At the DD-PBE0 on HSE06 geometries level, a Sn-for-Hf substitution next to a W-for-Hf substitution in m-hafnium oxide (charge -1, spin 1/2, about C1 symmetry, nucleus: Hf with 7 O at 2.05 to 2.24 Å, 3.4 Å from the atom with the most spin) (remark: hardly checked against measurements for such a metal; this charge is never the stable one; may be spin-contaminated; the isotropic part lacks core polarization) shows an isotropic hyperfine coupling constant of ¹⁷⁷Hf of 16.1 MHz and a ¹⁷⁷Hf dipolar HFC A_dip (A∥ = A_iso + 2A_dip) of 0.50 MHz.

At the r²SCAN on HSE06 geometries level, a Ta-for-Hf substitution next to an Y-for-Zr substitution in ordered Hf0.5Zr0.5O2 (Pc) (polar orthorhombic phase, Hf and Zr in alternate (001) planes, charge +1, spin 1/2, about C1 symmetry, nucleus: Hf with 7 O at 2.05 to 2.21 Å, 2.16 Å from the atom with the most spin) (remark: a lower, rearranged state exists; the isotropic part lacks core polarization) shows an isotropic hyperfine coupling constant of ¹⁷⁷Hf of -19.2 MHz and a ¹⁷⁷Hf dipolar HFC A_dip (A∥ = A_iso + 2A_dip) of 0.57 MHz.